| Compound | Space group | Method | Remark | Result |
|---|---|---|---|---|
| FeY₆Si₂S₁₄ | P3 | r2SCAN meta-GGA | - | shear modulus G 29.4 GPa; Young's modulus E 77.7 GPa; Poisson's ratio 0.32; ρ 3.82 g/cm³; bulk modulus 70.4 GPa; universal anisotropy factor A_U 0.86 |
| TiIn₃Y₃Te₈ | R-3m | r2SCAN+rVV10 | - | Y 4d PDOS at E_F (states/eV/Y atom) 0.076; In 5s PDOS at E_F (states/eV/In atom) 0.088; In 5p PDOS at E_F (states/eV/In atom) 0.018; Ti 3d PDOS at E_F (states/eV/Ti atom) 0.82; Te 5s PDOS at E_F (states/eV/Te atom) 0.003; Te 5p PDOS at E_F (states/eV/Te atom) 0.056 |
| Y8Ag2Ga | C2/m | r2SCAN meta-GGA | metallic, and in good metals electrons carry most of the heat | ratio of bulk to shear moduli (K/G) 2.06; speed of sound (longitudinal) 4.04 km s⁻¹; transverse speed of sound 2.19 km s⁻¹; mean sound velocity v_m 2.45 km s⁻¹; Debye temperature θ_D 240 K; theoretical minimum κ_L 0.51 W/m·K |
| Al₁₃Ba₇ | P-3m1 | r2SCAN meta-GGA | - | real relative permittivity (n² − k²) at 633 nm 0.29; dielectric loss factor ε″ at 633 nm wavelength 20 |
| Zn₄PtLa | Pmma | r2SCAN meta-GGA | - | unscreened free-carrier plasma energy ħω_p 3.97 eV; smallest principal Drude plasma energy ħω_p 3.30 eV; lowest bulk plasmon energy 12.88 eV; LSPR quality factor −ε′/ε″ (λ = 633 nm) 0.07; solar absorptance α_s (opaque) 39 %; VLT (10 nm film) 24 % |
| Ti6TaBi | Amm2 | r2SCAN meta-GGA | - | distance between nearest titanium atoms 2.73 angstrom; Ti–Ta nearest-neighbor distance 2.76 angstrom; Ti–Bi nearest-neighbor distance 2.89 angstrom |
| CaMnS₂O₈ | P-3m1 | r2SCAN+U | - | total magnetic moment per atom 0.0 μB per atom |
| SnZrO₄ | I-4m2 | r2SCAN meta-GGA | - | conduction-band effective mass 0.51 m₀ |
| LiVF4 | P21/c | r2SCAN+U | - | conduction-band effective mass 33.00 m₀ |
| C2H5CuO4P | P21/c | r2SCAN+rVV10 | - | largest sphere-integrated spin magnetisation 0.71 μ_B; splitting between spin-up and spin-down bands averaged over the top 1 eV of filled states 0.016 eV; mean spin-splitting energy over the first 1 eV of the unoccupied bands 0.001 eV |
| TbLaTl₂Se₄ | P2/m | r2SCAN+rVV10 | - | electron DOS mass m_de 1.1 m₀; conduction band effective density of states N_c at room temperature 3e+19 per cm³; energy of the next conduction band above the lowest one 0.14 eV; m_h* 0.33 m₀; m_h* (DOS) 0.34 m₀; effective density of states in the valence band at room temperature 4.9e+18 per cm³ |
| InHg₂Ca₃ | P4/mmm | r2SCAN meta-GGA | - | electronic DOS at the Fermi energy 0.47 per eV per atom |
| Pt₄Pd₄Te | I4/mmm | r2SCAN meta-GGA | - | ρλ along the worst axis 11.9 ×10⁻¹⁶ Ω m² |
| CuCa₂P | P2₁/m | r2SCAN meta-GGA | - | distance to the convex hull 106 meV atom⁻¹; cohesive energy (E_coh) 3.64 eV per atom; ρ 3.27 g/cm³ |
| AuY₄CSb | Cmcm | r2SCAN meta-GGA | - | interband contribution to ε_2 at 0.5 eV 27; interband contribution to ε_2 at 0.75 eV 24; interband contribution to ε_2 at 1 eV 24; interband contribution to ε_2 at 1.25 eV 18; interband contribution to ε_2 at 1.5 eV 13; interband contribution to ε_2 at 2 eV 12 |
| CuCo₂La₂ | Immm | r2SCAN meta-GGA | - | ρλ along the worst axis 34.0 ×10⁻¹⁶ Ω m² |
| Cu₃Pd₂La | Cmmm | r2SCAN meta-GGA | - | bulk modulus 127 GPa |
| Be₁₂Ta | I4/mmm | r2SCAN meta-GGA | - | distance between nearest beryllium atoms 2.10 angstrom; Ta–Be nearest-neighbor distance 2.57 angstrom |
| EuSrTe₂ | R-3m | r2SCAN+rVV10 | - | enthalpy of formation -2.0 eV per atom |
| Sr2MgIn | Fm-3m | r2SCAN meta-GGA | - | atomic volume 34 A^3/atom |
| BiCoSb | Pmn2₁ | r2SCAN meta-GGA | - | C11 122 GPa; C12 95.5 GPa; C13 42.1 GPa; C22 156 GPa; C23 54.7 GPa; C33 212 GPa |
| LaBi3S6 | P21/m | HSE06 hybrid DFT | - | computed band gap E_g 2.0 eV |
| Ti₄CaO₉ | P4/n | r2SCAN meta-GGA | - | energy offset between the first and second valence bands 0.00 eV |
| C₁₁H₁₈O₃S₂ | P2₁ | r2SCAN + spin-orbit coupling | - | valence-band spin splitting 2 meV; spin splitting Δ_CB 0.00 meV |